Computed values

In2SiF6 [Fm-3m]
functional: r2SCAN+rVV10
atomic volume: 16.1 Å^3/atom

HfV2Co [R3m], no spin
functional: r2SCAN
atomic volume: 14.3 Å^3/atom